Within r2SCAN ΔSCF on r2SCAN+rVV10 geometries, a surface Ni atom (bonded to 5 Si, and to In of the adsorbate; 0.1 Å below the adsorbate-free surface's top heavy atom) beside intact adsorbed InMe3 on clean NiSi(010) (Pnma setting, b the shortest axis) (coverage 0.89 per nm²) (remark: its lab check passed, but had no case like this; the thin slab distorts; the surface is metastable, as it has a lower form; partly dissociated, with a bond stretched by over 18%; at best metastable, as a reacted form is lower) is found to have a core-level Ni 2p3/2 binding-energy shift (relative to the substrate's own line) of -0.57 eV, an initial-state part of the Ni 2p3/2 shift (relative to the substrate's own line) of -0.58 eV and a final-state (screening) part of the Ni 2p3/2 shift (relative to the substrate's own line) of 0.01 eV.